[HSE06] K5(CN2)2(N3) in I4/mmm, tetragonal: computed smallest valence-to-conduction band separation at the same k-point = 4.00 eV
[r²SCAN+rVV10] LiSrCuO3 in Amm2, orthorhombic: formation energy = -1.8 eV per atom
[r2SCAN] TlSr2SbO6 in R-3, rhombohedral: ε∞ (r2SCAN) = 4.61
[r2SCAN] Cs3PO4 in Pnma, orthorhombic: mass density = 4.63 g/cc, formation energy ΔEcp relative to the most competing phases = -178 meV per atom, atomization energy per atom = 4.45 eV per atom
[r²SCAN+U] Mn2O3 in C2/c, monoclinic: mass density = 5.05 g/cc, formation energy ΔEcp relative to the most competing phases = 35 meV per atom; vs observed: Mn2O3 (bixbyite, Ia-3): density = 5.1 g/cm³
[optB86b-vdW] NH4(Cl2)2Cl in I-42m, tetragonal: formation energy = -0.4 eV per atom
[PBEsol, harmonic] ThHgAsP in P3m1, trigonal: lowest Γ-point optical phonon frequency (PBEsol, negative if imaginary) = 45 cm^-1, ω_max(Γ) (PBEsol, no NAC) = 307 cm^-1, PBEsol frequency of the softest cell-doubling mode (negative values denote imaginary modes) = 11 cm^-1, most negative imaginary-mode wavenumber calculated with the PBEsol functional (0 if none) = 0 cm^-1, maximum phonon frequency (PBEsol) = 328 cm^-1, ⟨ωph⟩ from PBEsol = 137 cm^-1
[r2SCAN] ZrTi2O6 in P4_2/mnm, tetragonal: computed smallest valence-to-conduction band separation at the same k-point = 2.61 eV
[r2SCAN] AcB2C2 in P4/mbm, tetragonal: r2SCAN (∂p/∂T)_V at 300 K = 2.06 MPa/K
[PBEsol] YRh3B2 in P6/mmm, hexagonal: Allen–Dynes logarithmic average frequency = 14.7 meV, London penetration depth λL in the clean limit = 51 nm, superconducting coherence length in the clean limit = 178 nm, Fermi-surface variation of the superconducting energy gap Δ = 102 %, λ × mean-squared phonon energy = 395 meV²
[r2SCAN] Ca2Pt2Sb in C2/c: computed energy gap = 0.0 eV
[r2SCAN] NbGeSb in P4/nmm, tetragonal: mass density = 8.30 g/cc, formation energy ΔEcp relative to the most competing phases = -47 meV per atom, atomization energy per atom = 4.64 eV per atom, density of states at the Fermi energy = 0.23 per eV per atom